Calculated properties

| Formula | Space group | Functional | Formation energy [eV per atom] | observed |
|---|---|---|---|---|
| rock-salt lead telluride | - | r²SCAN+rVV10 | -0.49 | formation enthalpy -70.91 kJ/mol (altaite, 298 K) |
| AlCu₄ | P2₁3, cubic | DFT-r2SCAN | -0.12 | - |
| Ca₃I₃Sb | I4₁32, cubic | r²SCAN+rVV10 | -1.67 | - |
| Fe₅Ir₃ | Cmmm, orthorhombic | DFT-r2SCAN | -0.17 | - |
| CoY₃ | Pnma, orthorhombic | DFT-r2SCAN | -0.03 | - |
| C₃Hf₄O | Cmmm, orthorhombic | DFT-r2SCAN | -1.56 | - |
| BiLaSn | Cmcm, orthorhombic | DFT-r2SCAN | -0.84 | - |
| trigonal C₅V₆ | - | DFT-r2SCAN | -0.66 | - |